## α-cristobalite SiO2(101) with 4.9 single silanols per nm², etch step (*O)3Si(CF3) + HF(g) → (*O)2SiF(CF3) + *OH (HF breaking the Si-O back bond), 1.63 nm² cell
transition-state theory on rev-vdW-DF2//r2SCAN+rVV10 results
remark: r2SCAN+rVV10 missed its lab check on barriers
log10 of the rate of crossing the barrier in s⁻¹ (from the gas at 1 Torr, per free site, 25 °C): -12.5
log10 of the rate of crossing the barrier in s⁻¹ (from the gas at 1 Torr, per free site, 250 °C): -6.2
log10 of the rate of crossing the barrier in s⁻¹ (from the gas at 1 Torr, per free site, 600 °C): -2.7
log10 of the rate constant of crossing the barrier in s⁻¹ (from the adsorbed state, 25 °C): -9.5
log10 of the rate constant of crossing the barrier in s⁻¹ (from the adsorbed state, 250 °C): -0.2
log10 of the rate constant of crossing the barrier in s⁻¹ (from the adsorbed state, 600 °C): 4.7

## H/Si(111) at a coverage of one H on every top-layer Si atom, etch step (*Si)SiCl3 + H2O(g) → *SiH + SiCl3(OH)(g) (H2O breaking the last Si-Si back bond), 1.15 nm² cell
transition-state theory on RPBE//r2SCAN+rVV10 results
remark: r2SCAN+rVV10 missed its lab check on barriers
log10 of the rate of crossing the barrier in s⁻¹ (from the gas at 1 Torr, per free site, 25 °C): -27.6
log10 of the rate of crossing the barrier in s⁻¹ (from the gas at 1 Torr, per free site, 250 °C): -14.7
log10 of the rate of crossing the barrier in s⁻¹ (from the gas at 1 Torr, per free site, 600 °C): -7.8

## (100) surface of Si0.5Ge0.5 in the 2×1 reconstruction with one H at each end of every dimer, etch step (*GeH)(*Si)2SiF + HF(g) → (*GeH)(*Si)SiF2 + *SiH (HF breaking the Si-Si back bond), at the Si that starts bonded to F at 1.62, Si at 2.35, Si at 2.36 and Ge at 2.46 Å, whose 2.36 Å bond breaks, 1.22 nm² cell
transition-state theory on r2SCAN+rVV10 results
remark: this method missed its lab check on barriers; one random arrangement of the alloy
log10 of the rate of crossing the barrier in s⁻¹ (from the gas at 1 Torr, per free site, 25 °C): -14.6
log10 of the rate of crossing the barrier in s⁻¹ (from the gas at 1 Torr, per free site, 250 °C): -7.0
log10 of the rate of crossing the barrier in s⁻¹ (from the gas at 1 Torr, per free site, 600 °C): -2.9
log10 of the rate constant of crossing the barrier in s⁻¹ (from the adsorbed state, 25 °C): -11.0
log10 of the rate constant of crossing the barrier in s⁻¹ (from the adsorbed state, 250 °C): -1.0
log10 of the rate constant of crossing the barrier in s⁻¹ (from the adsorbed state, 600 °C): 4.4